First-principles data

Task: estimate the r2SCAN result for BeCdGe2P4 (space group I-4).
Answer: Debye temperature ΘD from the average sound velocity 433.4 K

Task: estimate the MACE-MPA-0 (machine-learned potential) result for ordered AgIn2.5Al0.5 (space group I4/mmm).
Answer: Hill-averaged shear modulus GH 4.91 GPa, isotropic Young's modulus in the Voigt–Reuss–Hill (VRH) scheme 14.23 GPa, elastic modulus C11 55.28 GPa, elastic modulus C12 45.56 GPa, elastic modulus C13 42.56 GPa and elastic modulus C33 52.60 GPa

Task: estimate the HSE06 result for Ni2Ge (space group P63/mmc) (-0.5% biaxial strain in the (11-20) plane).
Answer: atomic volume 11.4 Å3/atom

Q: What does r2SCAN give for Ag2SiS3 (space group Cc) (uniaxially strained by -3% along [010])?
A: The static k value is 9.1.